According to r2SCAN meta-GGA, a Ga atom (with a share of the trapped electrons; neighbours O at 1.85, 2.04 and 2.09 Å; nearest metal Zn at 2.61 Å; 1.56 Å from the defect) at an O vacancy holding one H (charge -1; as H on metal; the missing O was bonded to 2 Ga and 1 Zn; nearest metals Ga at 1.6 Å, Zn at 1.7 Å, Ga at 2.1 Å, Ga at 3.1 Å and Zn at 3.5 Å) in amorphous InGaZnO₄ generated with a cooling rate of 3 K/ps (remark: not checked against measurements; a learned potential made the glass; it may ionize in a larger cell; metals trap two of the electrons, and in HSE06 such forms are almost never as stable as charge +1; without the cell's charged background, about 0.2 eV higher per unit of positive charge; with the core hole its sign may differ) has an initial-state Ga 1s binding-energy shift (relative to its element's mean in the defect-free film) of -0.02 eV and an initial-state Ga 1s binding-energy shift (relative to the same atom without the defect) of -0.19 eV.